Simulation summary

compound	space group	system	theory	remark	result
amorphous In-Ga-Zn oxide (In:Ga:Zn = 1:3:2)	-	O atom (bonded to 1 Ga and 2 Zn; 3.56 Å from the defect) at an O vacancy holding one H (charge -1; as H on metal; the missing O was bonded to 1 In and 2 Ga; nearest metals Ga at 1.5 Å, Ga at 1.7 Å, In at 2.7 Å, Zn at 3.1 Å and In at 3.5 Å)	r2SCAN	not checked against measurements; a learned potential made the glass; metals trap two of the electrons, and in HSE06 such forms are almost never as stable as charge +1; without the cell's charged background, about 0.2 eV higher per unit of positive charge; with the core hole its sign may differ	initial-state O 1s core-level binding energy shift relative to the O average in the defect-free film -0.29 eV; initial-state chemical shift of the O 1s XPS binding energy from the same atom's defect-free value 0.08 eV
tBuCOOH adsorbed on amorphous Si2N2O with 1.7 NH2, 3.4 OH and 3.4 NH per nm²	-	molecular adsorption, coverage 0.85 nm⁻²	r2SCAN+rVV10	not checked against measurements; one small patch, and a learned potential made the glass; the surface is metastable, as it has a lower form	adsorption energy (negative if bound) -1.15 eV
hydrogenated amorphous silicon carbide (SiC:H) with 42% H (modelled as Si40C44H60)	-	reaction Si-H + HCl → Si-Cl + H2 of one molecule with one Si-H bond, at one 1.49 Å bond picked for a low transition state, with the attacked Si bonded to 1 H and 3 C, and the leaving H to 1 Si	PBE0-D3(BJ) on r2SCAN+rVV10 geometries	the glass is a bond-switching model	calculated E_LUMO − E_HOMO at Γ for the starting cell without the molecule 4.32 eV; calculated Γ-point band gap of the supercell in the pre-reaction complex 4.33 eV; calculated Γ-point band gap of the cell at the transition state 4.17 eV; calculated zone-centre energy gap of the cell at the product geometry 4.31 eV
Gd-doped wurtzite GaN with Gd on 16.7% of cation sites	-	(0001) film, +1% biaxial strain, one Ga40Gd8N48 SQS	PBEsol	not checked against measurements	electromechanical coupling coefficient k_t² 6.0 %
dissociation of [CuF(H2O)5]⁺ into [CuF(OH)(H2O)3], H2O and H⁺ in water	-	-	r2SCAN-D4/SMD//B3LYP-D4 with 12 explicit outer waters	the same calculation in ωB97M-V/SMD missed its lab check; the method's mean absolute error on like measurements is 2.6 log units	pK_a at 25 °C 3.9
the gas-phase ion-pair formation e⁻ + HfCpBr → HfBr⁺ + Cp⁻ + e⁻	-	-	CCSD(T)//ωB97X-D3(BJ)	not checked against measurements; a ground state's spin is unsure	reaction threshold energy from thermochemistry at 0 K 9.84 eV
wurtzite ZnO	P63mc, #186	-	HSE06	-	on-site spring constant k_min of zinc in the most compliant direction 10.6 eV/Å²; Zn self-force constant in the principal direction of intermediate stiffness 11.4 eV/Å²; on-site force constant of Zn along the stiffest direction 11.4 eV/Å²
charge-compensated Bi-doped tetragonal ZrO2 (P42/nmc) with Bi on 12.5% of cation sites and vacancies on 3.12% of O sites	-	no applied stress, one SQS realization with cell contents Zr28Bi4O62	r2SCAN+rVV10	-	effective coordination number of bismuth 5.8; average bond length lav of Bi 2.298 angstrom; effective coordination number of zirconium 6.6; average bond length lav of Zr 2.151 angstrom; effective coordination number of oxygen 3.3; average bond length lav of O 2.161 angstrom
amorphous-phase InGaZnO4	-	In atom (neighbours O at 2.08, 2.10, 2.13, 2.15 and 2.16 Å; nearest metal Zn at 2.94 Å; 4.05 Å from the defect) at interstitial H (charge 0; as H on metal; nearest metals Zn at 1.6 Å, In at 2.0 Å, Zn at 2.5 Å, Zn at 2.7 Å and Ga at 3.0 Å)	LAK on r2SCAN geometries	a learned potential made the glass; the structure isn't a minimum in HSE06; the isotropic part lacks core polarization; this form is never the stable one in HSE06	¹¹⁵In Fermi contact hyperfine coupling -40.2 MHz; ¹¹⁵In hyperfine interaction along the principal axis of weakest coupling -38.8 MHz; ¹¹⁵In A-tensor principal value (middle by absolute value) -40.5 MHz; A_max(¹¹⁵In) (hyperfine principal value of largest magnitude) -41.4 MHz
loss of one H atom from adsorbed CH3CHO to the Ru(0001) surface, leaving CH2CHO* and H*	-	-	harmonic transition-state theory on optB88-vdW//rev-vdW-DF2	the same calculation in rev-vdW-DF2 missed its lab check on barriers	log10 kf(200 °C) in s⁻¹ 10.3; log10 kf(300 °C) in s⁻¹ 10.8; log10 kf(400 °C) in s⁻¹ 11.1; log10(k_rev/s⁻¹) at 300 °C, per site at unit coverages 6.9; base-10 logarithm of the reactive sticking coefficient at 300 °C 0.0
gas-phase dissociative ionization e⁻ + InCl2(NEt2) → InCl2⁺ + NEt2 + 2 e⁻	-	-	B2GP-PLYP-D3(BJ)//ωB97X-D3(BJ)	not checked against measurements	reaction threshold energy from thermochemistry at 0 K 10.57 eV
the reaction Al(N(CH3)2)2* + TaI5* → Al(N(CH3)2)2I* + TaI4* on Al-terminated Al3Ta(110)	-	-	RPBE//rev-vdW-DF2	this method puts whole depositions too far uphill	energy change of the surface reaction, each species adsorbed on its own -1.54 eV
zinc blende Al0.67Sc0.33N doped with 2.08% La on the cation sites	-	no applied stress, one SQS realization with cell contents Al31Sc16LaN48	LDA	the same calculation in HSE06 missed its lab check	calculated band-gap energy (counting any defect levels) 2.37 eV
CoSi	P213, #198	one O atom captured by the Si monovacancy, O coordinated by 1 Si and 3 Co	r2SCAN	-	d_min(O-Si) 1.71 angstrom; d_min(O-Co) 1.86 angstrom; distance from O to the nearest ideal Si lattice site (vacant) 1.13 angstrom
Au	Fm-3m, #225	freestanding NW (wire axis ∥ [110], D = 0.73 nm), 7-atom repeat unit	r2SCAN	not checked against measurements	excess energy with respect to bulk at 0 K 0.703 eV/atom; energy relative to bulk, normalised to the nominal surface area (T = 0 K) 1.17 J m-2
N substituting for one Ti atom 0.6 Å beneath the Si/Ti-terminated (131) surface of C54 TiSi2	-	unit cell with a < b < c, N leaves the site during geometry optimization	BEEF-vdW on rescaled rev-vdW-DF2 geometries	the same calculation in rev-vdW-DF2 missed its lab check on pure metals; metastable, as the impurity lies lower away from the site	energy change on replacing one titanium atom with nitrogen drawn from gaseous NH3 less 3/2 H2, the removed atom going to solid titanium 2.72 eV; segregation energy ΔE_seg referenced to a like site 4.6 Å beneath the surface (negative values favour this site) -1.74 eV
freestanding (111)-oriented monoclinic HfO2 (P21/c) thin film with a thickness of 3 cation layers	-	pristine surface	one-shot HSE06 on r2SCAN+rVV10 orbitals and geometries	this method missed its lab check; the k-mesh can miss a band edge	ionisation energy from the bulk band edge (mean of both faces) 8.11 eV
the gas-phase reaction In(NH2) → In + NH2	-	-	CCSD(T)//PBE0-D3(BJ)	not checked against measurements; spin-orbit coupling is treated only roughly	ΔH_diss(298 K) of the bond 296.3 kJ mol⁻¹
a-In–Ga–Zn–O with cation ratio In:Ga:Zn = 2:1:2	-	H atom (of a hydroxyl; nearest O at 1.008 and 1.57 Å; its O has Ga at 1.90 Å (which has 4 O), Zn at 2.06 Å (4 O), Zn at 2.24 Å (5 O)) at interstitial H (charge -1; as a hydroxyl; nearest metals Zn at 2.3 Å, Ga at 2.5 Å, Ga at 2.5 Å, Zn at 2.6 Å and Zn at 2.8 Å)	r2SCAN	such values missed their lab check, which had only other elements; a learned potential made the glass; metals trap two of the electrons, and in HSE06 such forms are almost never as stable as charge +1	nuclear quadrupole coupling constant C_Q of ²H 0.174 MHz; quadrupolar asymmetry 0.10
4H-SiC	-	O_C–V_C complex, 4H polytype, charge -1, spin 1/2, on the hexagonal site of C and the quasi-cubic site of C, about Cs symmetry, nucleus: Si with 3 C at 1.90 to 1.97 Å and 1 Si at 2.42 Å, 2.42 Å from the atom with the most spin, mean of 2 alike	r2SCAN on HSE06 geometries	-	site spin magnetisation (Voronoi-cell integration) 0.114 electrons
the gas-phase dissociative electron attachment e⁻ + Co(EtCp)2 → Co(EtCp)⁻ + EtCp	-	-	PBE0-D3(BJ)//ωB97X-D3(BJ)	not checked against measurements	reaction threshold energy from thermochemistry at 0 K 2.81 eV
the reaction N2* → 2 N* on Al/Ir-terminated IrAl(110)	-	-	optB88-vdW//rev-vdW-DF2	the same calculation in rev-vdW-DF2 missed its lab check; a much lower path may exist	transition-state energy relative to the adsorbed reactant 2.84 eV; apparent activation barrier, referenced to the gas-phase reactant 2.29 eV
MoSi2	I4/mmm, #139	Ge randomly substituted for Si, c = 5.8/100 per lattice site, or 9% relative to Si sites only	LDA on PBEsol geometries	-	density of states at the Fermi level 0.089 states/(eV atom)
clean (2×2)-reconstructed InN(0001) with indium adatoms	-	neutral C atom on N's site, 1.30 nm² surface cell	r2SCAN+rVV10	this method missed its lab check; its electronic state is in doubt; the polar slab has an unscreened field	ΔE(6→4), negative when favorable -0.21 eV